First-principles data

Br4 Pu1 Tl1 (C2/m) | r²SCAN+rVV10 | calculated smallest direct band-gap energy E_g,dir 0.89 eV | calculated SOC-corrected band gap 0.71 eV
Al3 Fe1 Sc2 (R-3m) | r²SCAN | Sc 3d PDOS per atom integrated over occupied states 1.9 | DOS-weighted average of E − E_F over occupied Sc 3d states -1.55 eV | Fe 3d PDOS per atom integrated over occupied states 6.7 | DOS-weighted average of E − E_F over occupied Fe 3d states -2.56 eV | Al 3p PDOS per atom integrated over occupied states 2.6 | DOS-weighted average of E − E_F over occupied Al 3p states -3.13 eV
Au2 Rh1 Zn8 (C2/m) | r²SCAN | Drude plasma energy ħΩ_p 6.73 eV | r.m.s. Fermi speed 9.43 ×10⁵ m/s | resistivity–mean free path product (ρλ) 10.7 ×10⁻¹⁶ Ω m² | smallest intraband plasma frequency 5.87 eV | maximum plasma frequency 7.41 eV | ρ × λ (best axis) 9.12 ×10⁻¹⁶ Ω m²
Al2 Sc1 (P6_3/mmc) | r²SCAN | EFG tensor eigenvalue V_zz for Sc -0.32 ×10²¹ V/m² | Sc quadrupolar asymmetry parameter η_Q 0.00 | modulus of the scandium nuclear quadrupole coupling e²Qq/h 1.69 MHz | highest NQR transition frequency for Sc 0.361 MHz